First-principles data

When WPt₂Ni [#139] is calculated with MACE-MPA-0 (machine-learned potential), the cell volume per atom is 14 Å³/atom. When ZrPdIn₂ (001) [#63] (6.9 Å film) is calculated with HISS, the work function φ is 4.1 eV. When Zr₃VNi₈Ga₄ [#221] is calculated with PET-OMat-S (machine-learned potential), the G_VRH is 44.04 GPa, the Young's modulus (Voigt–Reuss–Hill average) is 120.9 GPa, the largest normal-mode wavenumber at the simulation cell's Brillouin-zone center is 254.3 cm⁻¹, the formation energy referenced to the Fm3̄m phases of VNi₂Ga and ZrNi₂Ga is -14.62 meV/atom, the polycrystalline Poisson's ratio ν (Hill average) is 0.373 and the polycrystalline P-wave velocity is 5.171 km/s. We ran r2SCAN on Mg₄Rh₂PtAu (101̄0) [#166] (5.1 Å film) and found that its work function φ is 3.9 eV.